Calculated properties

With DD-PBE0 on HSE06 geometries, we obtain for substitutional Cl on the O site adjacent to substitutional Li on the Ga site (Cl_{O}–Li_{Ga}) in monoclinic gallium sesquioxide (charge +1, spin 1, on the Ga site with 4 O at a mean 1.84 Å and the O site with 3 Ga at a mean 1.91 Å, about Cs symmetry, nucleus: Cl with 1 Li at 2.24 Å and 2 Ga at 2.35 Å, part of the defect, 3.01 Å from the atom with the most spin) (remark: the isotropic part lacks core polarization) an isotropic ³⁵Cl hyperfine coupling a of 1.70 MHz and an axial ³⁵Cl hyperfine coupling b (A∥ = a + 2b) of 1.75 MHz.